DFT results

oxidative addition of the H₃Si–Cl bond to BCl / CCSD(T) (Psi4, basis: jun-cc-pV(T+d)Z) / well depth of the reactant complex: 4.27 kJ/mol / barrier to insertion: 34.68 kJ/mol / energy of reaction: -226.07 kJ/mol
In for Si in plane 2 (site 1, with 1 Hf and 4 Si as neighbours) at a contact of amorphous Hf0.50Si0.50 on Si, sample 3 / a tunnelling model on r2SCAN (VASP, relaxed, spin orbit: False) / log base 10 of the area-specific contact resistance in Ω cm²: -8.84
Σ11(113) grain boundary in Cu with substitutional S at the loose site in a 3-fold supercell / PET-MAD (a learned potential) / mean segregation energy ΔE_seg per point defect: -0.188 eV / γGB: 0.248 J/m2 / excess free volume: 0.584 Å
6-fold supercell of a Σ3(111) iridium grain boundary containing a monovacancy at the most compressed site / PET-MAD (a learned potential) / mean segregation energy ΔE_seg per point defect: -0.0970 eV / γGB: 0.726 J/m2 / excess free volume: 0.272 Å
Si diffusion step via Si(0)–Si(3+)–O at the Si(001)–SiO₂ interface with roughness (entry 1, with Si–Si distance 2.35 Å and Si–O–Si angle 115°) / PET-MAD (a learned potential) / formation energy with the atom's chemical potential taken in crystalline Si: 3.28 eV / reaction energy of the hop: 0.494 eV
substitutional P on Si site 3 (2 Ti, 2 Ge and 2 Si neighbors) in plane 1 of the amorphous Ti₀.₃₃(Si,Ge)0.67/Si₀.₅Ge₀.₅ interface (sample 4) / HSE06 + spin-orbit coupling / segregation energy E_seg from the bulk: -0.67 eV / change in electron Schottky barrier height: -0.0774 eV
O-doped Mo Σ3(112) grain boundary (interstitial site 3 plus the spacious substitutional site, 2-fold cell) / PET-MAD (a learned potential) / mean segregation energy ΔE_seg per point defect: -1.48 eV / γGB: -1.36 J/m2 / excess free volume: 0.754 Å
Si³⁺–Si³⁺–O jump of Pd (entry 1, 2.26 Å Si–Si bond, 123° Si–O–Si angle) at the +1.4%-strained SiO₂/Si(001) interface (model B) / HSE06 (CP2K, on relaxed structures) / reaction energy of the hop: 2.38 eV / Em: 2.38 eV